Computed values

Compound	Symmetry	Case	Functional	Remark	Result	observed
CdTe (cadmium telluride)	I4/m	-	evGW0@r2SCAN	-	calculated band gap 1.68 eV	CdTe (phase not stated): band gap 1.44 eV (298 K, one of two phases listed, phase not identified)
CsCu2Cl2I	P21/m	-	HSE06	-	formation energy -1.10 eV/atom	-
CaCuP2 (001) surface	Cmcm	d_slab = 12.8 Å	r²SCAN	doubtful: the cells may differ in a second way, such as a distortion that only some of them made, so their differences needn't come from the stated change	surface energy 0.40 J/m2	-
Y3NiAl3	P-1	neutral aluminum vacancy defect (next to 2 Al and 3 Ni), 28 atoms/cell	r²SCAN	-	density of states within about 0.4 eV of the Fermi level 0.771 states/eV per atom	-
Zr2NiZn3	P63/mmc	-	r²SCAN	-	density of states within about 0.4 eV of the Fermi level 0.786 states/eV per atom	-
chalcopyrite ZnSnAs2	I-42d	Cd substituting for Zn, 1 in 8	r²SCAN	-	lattice constant a 5.902 Å; lattice constant c 11.79 Å; mean distance from the doped site to its 4 nearest neighbours 2.614 Å; change in volume per atom 1.479 %	-
RhPdAs	P-62m	(10-10) surface, 5.6 Å film	HSE06	-	calculated band gap 0.00 eV	-
SrAg2RhF8	P2/m	neutral silver vacancy defect, 36-atom supercell, referenced to the pure elements	N12	doubtful: it includes the strain energy of another functional's geometry	formation energy 1.23 eV	-
MgCd2STe2	Cm	vanadium-for-cadmium substitution (site 3 of 4), 1 out of 12	HSE06	-	calculated widest gap near the Fermi level 1.235 eV; calculated gap between filled and empty levels 1.235 eV; net spin moment of the cell 3 μB; largest spin moment on one atom 2.704 μB	-
BaCa3Se4	P63/mmc	neutral selenium vacancy defect (next to 3 Ba and 3 Ca), 48 atoms/cell	B3PW91	doubtful	calculated widest gap near the Fermi level 1.916 eV	-
AgCu7	P4/mmm	-	PET-OMat-S (machine-learned potential)	without LO-TO splitting	highest zone-center phonon frequency 241 cm-1	-
LiCaSb	Pnma	magnesium-for-lithium substitution, 1 out of 8	r²SCAN	-	substitution energy 1.35 eV	-